Calculated properties

| formula | symmetry | system | theory | remark | DOS near E_F (about ±0.2 eV) [states/eV per atom] |
|---|---|---|---|---|---|
| AuIn2(111) surface | Fm-3m, no. 225 | 3.8 Å thick | DFT-PBEsol | doubtful | 0.420 |